Simulation summary

La$_4$SbP$_2$S (space group P2/m) / r2SCAN / crystal density 5.489 g/cm³ / nearest-neighbor distance averaged over all atoms 3.034 Å / unit-cell parameter a 7.516 Å / b-axis lattice constant 4.347 Å / lattice parameter c 7.572 Å / cell angle beta (conventional cell) 109.4 °
InZr$_2$N (space group R3m), on the lattice of Ti2InN / PBEsol / theoretical VBM–CBM gap 0.00 eV
ZnPt$_2$CaGe (space group P4/nmm), on the lattice of CaPt2ZnSi / r²SCAN-L / density of states N(E) averaged over approximately E$_F$ ± 0.2 eV 0.466 states/eV per atom
cesium hexafluoroplatinate(IV) (space group P-3m1) / rev-vdW-DF2 / mean atomic volume 19.0 A^3/atom
AlIn$_3$Sb$_4$ (space group P4/mmm) / LDA (remark: doubtful) / density of states N(E) averaged over approximately E$_F$ ± 0.2 eV 0.548 states/eV per atom
TiBaS$_4$ (space group C2/c) / WC (remark: doubtful: it includes the strain energy of another functional's geometry) / formation energy -1.47 eV per atom
Hf2CrMn3 (space group R-3m) / r2SCAN (remark: doubtful) / density of states N(E) averaged over approximately E$_F$ ± 0.2 eV 0.515 states/eV per atom / near-E$_F$ spin polarization 30.12 % / largest atomic spin magnetic moment 2.158 Bohr magnetons
ZnNb$_4$C$_2$As (space group P-6m2) / r2SCAN / formation energy -0.62 eV per atom
Al$_3$Ga$_2$InP$_6$ (space group R3), on the lattice of InGa2Al3As6 / HSE06 / theoretical min. direct gap 1.989 eV
Be$_4$Cd$_2$Se$_3$Te$_3$ (space group P3m1), +1.6% biaxial strain in the (0001) plane / HSE06 / unit-cell parameter a 4.080 Å / lattice parameter c 20.00 Å / crystal density 5.071 g/cm³ / nearest-neighbor distance averaged over all atoms 2.394 Å / shortest Cd nearest-neighbour distance 2.604 Å / longest center-to-vertex distance in the Cd coordination polyhedron 2.779 Å
MoZrHfTe$_6$ (space group P3m1) / LDA / density of states N(E) averaged over approximately E$_F$ ± 0.2 eV 0.433 states/eV per atom
rutile tin dioxide, +3% biaxial strain in the (100) plane, other dimensions held / r²SCAN+rVV10 / directionally averaged hole effective mass (harmonic mean) 1.534 m_0 / E$_{strain}$ 31.89 meV atom⁻¹ / mean in-plane stress σ$_∥$ (positive = tensile) 13.26 GPa
Na2Nb2SeS5 (space group Cm) / r2SCAN / ⟨d⟩ from the Na site to its 2 NNs 2.625 Å
V$_3$PO$_7$ (space group R3m), spins parallel / mTASK / largest atomic spin magnetic moment 2.064 Bohr magnetons
Mo$_2$CdCaO$_8$ (space group I-4) / HSE06 (remark: doubtful: it includes the strain energy of another functional's geometry) / formation energy -2.17 eV per atom
Mo$_2$V$_3$Zr$_2$ (space group R-3m) / PBEsol / wavenumber of the lowest-lying optical phonon at the Brillouin zone centre (negative if imaginary) 91.16 1/cm